Q: What does r²SCAN give for HoCuIn (#189)?
A: The plasma frequency is 3.79 eV, the rms Fermi velocity is 5.65 ×10⁵ m/s, the resistivity times mean free path is 20.2 ×10⁻¹⁶ Ω m², the lowest plasma frequency is 2.51 eV, the highest plasma frequency is 5.52 eV and the resistivity times mean free path along best axis is 10.1 ×10⁻¹⁶ Ω m².